Simulation summary

We ran PET-OMAD-S (machine-learned potential) on ZrSn₃S₆Te₂ (space group Cm, No. 8) (+2.4% biaxial strain parallel to (001)) and found that its volume per atom is 26 Å3/atom.